Compound & Symmetry & Case & Method & Result \\
\hline
Rb₂Ag₂SnSe₄ & C222, no. 21 & - & PBE0 & calculated band gap 2.44 eV \\
C2Cl4N3As & Cmcm & on the lattice of C2Cl4N3P & HSE06+D3(BJ) & calculated band gap 4.20 eV \\
Ba₂MnS₃ & Pnma, no. 62 & at the lattice parameters of Ba₂ZnS₃ & PBEsol & calculated band gap 0.38 eV \\
SnPSe & Pnna & -3% biaxial strain in the (001) plane & r2SCAN+rVV10 & longest distance from Sn to its first shell of neighbours 2.562 Å; strain normal to the (001) plane 3.372 % \\